## low-density amorphous structure of InGaZnO₄ at 5.24 grams per cubic centimetre, O atom (of a hydroxyl; neighbours Ga at 1.88 Å (which has 4 O), In at 2.17 Å (5 O); H at 0.977 Å; 0.98 Å from the defect) at interstitial H (charge +1; as a hydroxyl; nearest metals Ga at 2.3 Å, Zn at 2.5 Å, In at 2.6 Å, Ga at 2.8 Å and Zn at 3.4 Å)
LAK with a full core hole on r2SCAN geometries results
remark: such values missed their lab check; a learned potential made the glass; includes a lasting rearrangement of the glass
shift in the O K-edge absorption threshold with respect to the same atom without the defect: 2.06 eV
O K-edge XAS centroid shift vs. the same atom in the defect-free structure: 0.93 eV

## Mo self-diffusion in bulk bcc Mo
RPBE results
remark: the same calculation in r2SCAN missed its lab check
activation energy for diffusion (including any defect formation energy): 3.95 eV

## short-circuited Rh(110)/Hf₀.₅Zr₀.₅O₂(001)/Rh(110) capacitor with a polar Pca2_1 film, 8 cation planes thick, ordered alloy, fcc Rh strained to fit the film, abrupt single-domain model, polarization counted from cubic fluorite
r2SCAN+rVV10 results
remark: not checked against measurements
E_z in the film (+z along the out-of-plane polarization): 0.6 MV/cm

## gas-phase dissociative electron attachment e⁻ + InMe2F → InMeF + CH3⁻
ωB97M-V//ωB97X-D3(BJ) results
remark: not checked against measurements
0 K thermochemical threshold energy: 2.65 eV

## amorphous SiO₂ surface with an OH density of 4.1 nm⁻², reaction [C6H5N]H* + MoO2Cl2 → [C6H5N]MoO2Cl* + HCl at a full inhibitor layer of aniline (bound by aniline + OH* → C6H6N* + H2O; 3.4 per nm²), 1.45 nm² cell, gas at 10 Pa
transition-state theory on optB88-vdW//r2SCAN+rVV10 results
remark: not checked against measurements; one patch of a glass that a learned potential made; the slab has a lower form; with estimated vibrations
log10 of net reaction events per site per second at 250 °C, disregarding competing reactions: -10.8
log10 of net reaction events per site per second at 400 °C, disregarding competing reactions: -8.4
log10 of net reaction events per site per second at 550 °C, disregarding competing reactions: -6.9

## C-type Y₂O₃, boron-for-yttrium substitution (B_Y), on the 8a site with 6 O neighbours at a mean 2.28 Å
r2SCAN with HSE06 band edges + a polaron self-interaction correction results
remark: such peaks were too low in GaN
PL peak position for radiative electron capture by the +1 charge state: 3.16 eV

## pristine TiN(100), butanethiol adsorbed, 1.16 nm² cell
transition-state theory on r2SCAN+rVV10 results
remark: not checked against measurements
Arrhenius activation energy for molecular desorption (250 °C): 0.97 eV
log10(ν_des / s⁻¹) for desorption of the intact molecule at 250 °C: 17.6
log10 of the molecular desorption rate constant in s⁻¹ at 150 °C: 6.0
log10 of the molecular desorption rate constant in s⁻¹ at 250 °C: 8.3
log10 of the molecular desorption rate constant in s⁻¹ at 350 °C: 9.8
log10 of the molecular desorption rate constant in s⁻¹ at 450 °C: 10.8

## bare (0001) face of ruthenium, reaction [C5H6O2]H* + Ti(NMe2)4 → [C5H6O2]Ti(NMe2)3* + HNMe2 (Ti(NMe2)4 = tetrakis(dimethylamido)titanium) at a full inhibitor layer of acetylacetone (enol) (bound by Hacac → C5H7O2* + ½ H2; 2.5 per nm²), 1.57 nm² cell, gas at 10 Pa
transition-state theory on r2SCAN+rVV10 results
remark: not checked against measurements; with estimated vibrations
log10 of net reaction events per site per second at 150 °C, disregarding competing reactions: -1.4
log10 of net reaction events per site per second at 250 °C, disregarding competing reactions: -2.4
log10 of net reaction events per site per second at 350 °C, disregarding competing reactions: -3.1

## H-terminated Si₀.₇₅Ge₀.₂₅(001)-(2×1), pseudomorphically strained to Si (−1.0%), reaction GeH4(g) + H* → GeH3* + H2(g) (exchange with a surface group; the molecule's Ge atom gives one of its own H atoms to the leaving group, and takes the surface's) at a surface Si atom, 2.36 nm² cell
rev-vdW-DF2//r2SCAN+rVV10 results
remark: not checked against measurements; a higher saddle may lie on the way; one random arrangement of the alloy; other bonds change too
barrier height referenced to the adsorbed state: 1.94 eV
transition-state energy relative to the separated reactants: 1.75 eV
reverse reaction barrier relative to the adsorbed product state: 2.14 eV
overall energy barrier including desorption (largest rise from any state to a later one): 1.94 eV

## ZrP (Fm-3m)
DFT-PBEsol results
unit-cell parameter a: 5.235 Å
lab value: a = 5.263 Å (α, NaCl type)

## the Σ13 (001) twist grain boundary in fcc Al
DFT-r2SCAN results
nearest-neighbor Al-Al distance (shortest): 2.58 Å

## amorphous HfO2 with 6.7 OH per nm², reaction MoCl5 → MoCl4* + Cl* at a full inhibitor layer of 3-hexyne (bound by hexyne + H* → C6H11*; 2.5 per nm²), 1.19 nm² cell, gas at 10 Pa
transition-state theory on optB88-vdW//r2SCAN+rVV10 results
remark: not checked against measurements; an unconfirmed saddle; includes a rearrangement of the surface; one patch of a glass that a learned potential made; the adsorbed precursor is ionized, so this holds only at about one per cell; with estimated vibrations
base-10 logarithm of the unimolecular rate constant from the adsorbed state in s⁻¹ at 400 °C: 3.4

## CH₃NC(CH₃)NCH₂ adsorbed on the Ir (111) facet
RPBE//rev-vdW-DF2 results
remark: the same calculation in rev-vdW-DF2 missed its lab check
E_ad (negative = bound): -1.62 eV
E_form (ref. CH₄(g), NH₃(g), H₂(g)): 5.17 eV

## zinc-blende GaP (F-43m), Cl on P's site, charge +2, no free-carrier scattering
r2SCAN + T-matrix and Boltzmann transport results
remark: this method missed its lab check on dopants that give free carriers; the defect's scattering is probably a little low
defect concentration giving Δκ_L/κ_L,0 = −10% at 300 K: 1.7e+18 per cm³
defect concentration giving Δκ_L/κ_L,0 = −50% at 300 K: 3.4e+19 per cm³

## vasilite (Pd₁₆S₇), r2SCAN structure
DFT-r2SCAN results
areal ballistic conductance for transport normal to the (001) plane: 0.275 ×10¹⁵ S/m²
areal ballistic conductance for transport normal to the (110) plane: 0.278 ×10¹⁵ S/m²
areal ballistic conductance for transport normal to the (111) plane: 0.273 ×10¹⁵ S/m²

## pristine GaAs(110), In atom (in C2H6In; bonded to 2 C, and to As of the surface) of reacted InMe3 (split into C2H6In (on As) and CH3 (on Ga)), coverage 0.74 per nm²
r2SCAN ΔSCF on r2SCAN+rVV10 geometries results
remark: not checked against measurements; other products may be lower
indium 3d5/2 core-electron binding energy relative to that of In bonded to 3 C in an isolated In(CH₃)₃ molecule: -0.75 eV
initial-state part of the In 3d5/2 shift (relative to In bonded to 3 C in gaseous InMe3): 1.40 eV
final-state (screening) part of the In 3d5/2 shift (relative to In bonded to 3 C in gaseous InMe3): -2.15 eV

## fluorinated α-Al2O3(0001), with 15.3 F per nm², reaction Al* + 3 F* + 2 HCl(g) → Al vacancy + AlFCl2(g) + 2 HF(g) at a top Al atom (originally bonded to 3 O and 3 F), 1.37 nm² cell
ωB97M-V//r2SCAN+rVV10 results
remark: r2SCAN+rVV10 missed its lab check on which materials etch
ΔE_rxn per atom removed (overall reaction): 5.10 eV

## an isolated pair of neutral K and Zr atoms, lowest electronic state found, classical scattering by the repulsive part of the potential, K striking Zr at rest, by laboratory energy
scalar-relativistic r2SCAN results
remark: not checked against measurements
cross-section for nuclear stopping at an energy of 143 eV: 257 eV Å²
cross-section for nuclear stopping at an energy of 429 eV: 454 eV Å²
cross-section for nuclear stopping at an energy of 1429 eV: 760 eV Å²
cross-section for nuclear stopping at an energy of 4286 eV: 1090 eV Å²

## Si(100)-(2×1):H with H–Si–Si–H dimers, O atom (in ClMoO2; bonded to Mo; one of 2 alike) of the adsorbed product of the step Si-H* + MoO2Cl2 → Si-MoO2Cl* + HCl, coverage 0.85 per nm²
r2SCAN ΔSCF on r2SCAN+rVV10 geometries results
remark: its lab check passed, but had no case like this; the product may have lower forms; less sure, as electrons probably drifted into a level that the hole pulls down
O 1s core-level binding energy (CLBE, from the surface's pre-adsorption vacuum level, aligned to one measured peak): 535.17 eV

## gas-phase reaction RuO4 + SiH3NHSiH3 → RuO3(N(SiH3)2)(OH), second reactant: a molecular model of an imide bridge; surface modeled: silicon nitride
r2SCAN-D4//ωB97X-D3(BJ) results
remark: not checked against measurements; spin-contaminated; part of the path wasn't followed, so the barrier may be higher
singlet TS enthalpy relative to isolated reactants (T = 298 K): 104.6 kJ/mol

## In₂O₃ in the amorphous phase, O atom (bonded to 4 In; 2.91 Å from the defect) at interstitial H (charge -1; as H on metal; nearest metals In at 1.8 Å, In at 2.0 Å, In at 3.1 Å, In at 3.4 Å and In at 3.4 Å)
HSE06 on r2SCAN geometries results
remark: such values missed their lab check; a learned potential made the glass; usually not the lowest form at this charge; includes a lasting rearrangement of the glass
oxygen-17 quadrupolar coupling C_Q: 2.57 MHz

## amorphous 2:1:3 indium-gallium-zinc oxide, In atom (bonded to 6 O; 3.82 Å from the defect) at an O vacancy holding two H (charge +2; as one H on metal and a hydroxyl; the missing O was bonded to 1 In and 2 Zn; nearest metals Zn at 1.9 Å, In at 2.2 Å, Zn at 2.4 Å, In at 3.1 Å and Zn at 3.6 Å)
LAK on r2SCAN geometries results
remark: such values missed their lab check, which had only other elements; a learned potential made the glass
¹¹⁵In quadrupolar coupling constant C_Q: -76 MHz

## pristine AlN(10-10), surface Al atom (bonded to 3 N, and to N of the adsorbate; level with the adsorbate-free surface's top heavy atom) beside intact adsorbed HNMe2, coverage 1.08 per nm²
HSE06 ΔSCF on r2SCAN+rVV10 geometries results
remark: its lab check passed, but had no case like this
aluminum 2p3/2 core-electron binding energy shift (ΔCEBE) from the same level in the substrate: 0.27 eV

## surface reaction cyclo[CH(SiCl)CHCHCHCH]* → (C5H5)* + SiCl* over the Si-terminated (111) plane of CoSi₂
rev-vdW-DF2 results
remark: this method missed its lab check
reaction barrier measured from the adsorbed reactant: 0.89 eV

## dissociative electron attachment to gas-phase (CF₃)₂CHOH yielding H⁻ and CF₃CH(O)CF₃, parent molecule: hexafluoroisopropanol
PBE0-D3(BJ)//ωB97X-D3(BJ) results
remark: not checked against measurements
0 K thermochemical threshold energy: 3.88 eV

## short-circuited metal-ferroelectric-metal capacitor of P4mm BaTiO₃(001) with SrO-terminated SrRuO₃(001) as the metal, 17 cation planes thick, ending in TiO2, cubic perovskite SrRuO3 strained to fit the film, abrupt single-domain model, with Al in place of all the outermost cations at its top interface, polarized toward the top interface, planes counted from the interface that the polarization points away from
r2SCAN+rVV10 results
remark: not checked against measurements
out-of-plane component of the cation–anion relative polar displacement for cation layer 13: 0.14 Å
out-of-plane component of the cation–anion relative polar displacement for cation layer 14: 0.12 Å
out-of-plane component of the cation–anion relative polar displacement for cation layer 15: 0.15 Å
out-of-plane component of the cation–anion relative polar displacement for cation layer 16: 0.11 Å
out-of-plane component of the cation–anion relative polar displacement for cation layer 17: -0.07 Å

## Langmuir–Hinshelwood reaction PtF₆* + H* → PtF₅* + HF* on the Si termination of PtSi(011) (axis convention b < a < c)
harmonic transition-state theory on optB88-vdW//rev-vdW-DF2 results
remark: the same calculation in rev-vdW-DF2 missed its lab check on barriers; the path may rise further; only an estimate, as no saddle converged; further bonds break past the saddle
log10 of the forward reaction rate per site in s⁻¹ at unit coverages and 200 °C: 2.3
log10 of the forward reaction rate per site in s⁻¹ at unit coverages and 300 °C: 4.2
log10 of the forward reaction rate per site in s⁻¹ at unit coverages and 400 °C: 5.5
log10 k_b (s⁻¹ per site, unit coverages) at 300 °C: 0.0

## I in place of one Ta atom 4.0 Å below the Al-terminated Al3Ta(110) surface, I relaxes off the site
rev-vdW-DF2 results
remark: a host atom moved far off its site
I z-coordinate relative to the top atoms of the clean slab (positive towards vacuum): -2.75 Å
I displacement from the ideal lattice site: 1.23 Å
minimum I–Al interatomic distance: 2.77 Å
minimum I–Ta interatomic distance: 3.00 Å
QTAIM charge of I: -1.04 e
maximum displacement of the host atoms: 1.23 Å

## anatase TiO₂, iron-for-titanium substitution (Fe_Ti), charge -1, spin 5/2, about D2d symmetry, nucleus: Fe with 6 O at 1.98 to 2.04 Å, part of the defect and with the most spin
DD-PBE0 on HSE06 geometries results
remark: transition-metal guests' couplings missed their lab check; the orbital term is left out, and may be large
isotropic ⁵⁷Fe hyperfine coupling constant A_iso: -19.6 MHz
b(⁵⁷Fe) in A∥ = a + 2b: -0.01 MHz

## bare (0001) face of cobalt, reaction Ru(EtCp)2 → Ru(EtCp)* + EtCp* (Ru(EtCp)2 = bis(ethylcyclopentadienyl)ruthenium) at a full inhibitor layer of butanethiol (bound by BuSH → C4H9S* + ½ H2; 6.1 per nm²), less one molecule per cell,, 1.47 nm² cell, gas at 10 Pa
transition-state theory on r2SCAN+rVV10 results
remark: not checked against measurements; a structure isn't fully relaxed; a surface atom is drawn up, over an unknown barrier; an inhibitor lifts off the surface, over an unknown barrier; from a constrained structure, not a true saddle; includes a rearrangement of the surface; the inhibitors move aside, over an unknown barrier; with estimated vibrations
log10(ν / s⁻¹) of the reaction out of the adsorbed state at 250 °C: 13.1
base-10 logarithm of the unimolecular rate constant from the adsorbed state in s⁻¹ at 250 °C: -33.4

## H interstitial in amorphous In-Zn-O (In:Zn = 1:2), charge +1, as a hydroxyl whose O is bonded to Zn at 1.99 Å, Zn at 2.13 Å, In at 2.29 Å, with the next O 1.83 Å from H
DFT-r2SCAN results
remark: a learned potential made the glass; this method's wavenumbers just missed their lab check
harmonic O-H stretching frequency: 3274 cm⁻¹
O–H bond length: 0.989 Å
net atomic charge of H from Bader analysis: 0.62 e

## amorphous 5:1:6 indium-gallium-zinc oxide, O atom (of a hydroxyl; neighbours Zn at 2.15 Å (which has 5 O), Zn at 2.20 Å (5 O), In at 2.25 Å (5 O), In at 2.61 Å (6 O); H at 0.998 Å; 1.0 Å from the defect) at interstitial H (charge -1; as a hydroxyl; nearest metals Zn at 2.3 Å, Zn at 2.3 Å, Zn at 2.5 Å, In at 2.6 Å and Ga at 2.7 Å)
DFT-r2SCAN results
remark: not checked against measurements; a learned potential made the glass; it may ionize in a larger cell; metals trap two of the electrons, and in HSE06 such forms are almost never as stable as charge +1; includes a lasting rearrangement of the glass; without the cell's charged background, about 0.2 eV higher per unit of positive charge; with the core hole its sign may differ
initial-state O 1s binding energy relative to the average for oxygen in the defect-free film: 0.46 eV
O 1s binding energy shift in the initial-state approximation, relative to the same atom without the defect: 0.18 eV